Simulation summary

When a C₃≡Si• defect near the nitrided SiO2/4H-SiC interface on the (0001) and (000-1) faces (0.7 Å into the 4H-SiC from interface 1, the Si face, (0001), of 4H-SiC against nitrided SiO2, total charge -1, reaction: Si-H → bare Si + H in a nearby bond) is calculated with r²SCAN (remark: one path at one site in one model; the same calculation in HSE06 missed its lab check), the energy of the final state relative to the neutral passivated site alone and an electron at the conduction edge of 4H-SiC is 4.34 eV.